Computed values

We ran r²SCAN+rVV10 on NaMnPaSe<sub>4</sub> (Imma) and found that its net magnetization is 0.00 μB per atom.
When BaYPt2P2 (P-3m1) is calculated with r2SCAN, the electric field gradient (EFG) V<sub>zz</sub> at phosphorus nuclei is -5.03 ×10²¹ V/m² and the P-site field-gradient asymmetry parameter is 0.00.